Computed values

crystal & space group & functional & remark & magnetic moment [μB/atom] \\
\hline
orthorhombic Mg2Al & Fddd & r²SCAN & - & 0.00 \\
tetragonal Ba2LuZrHO5 & I4mm & r²SCAN & - & 0.00 \\
cubic In3O4 & Fd-3m & GGA-PBEsol & - & 0.00 \\
monoclinic CsHf16Si16Sb9Te7 & Cm & r²SCAN+rVV10 & - & 0.00 \\
L12 Pd3Pb & - & GGA-PBEsol & - & 0.00 \\
TiAg6Al2 & I4/mmm & r²SCAN & - & 0.00 \\
Cu3In5Sb2S6 & I-43m & r²SCAN & - & 0.00 \\
CuNbF8 & P2/c & r²SCAN & the magnetic order is undecided & 0.20 \\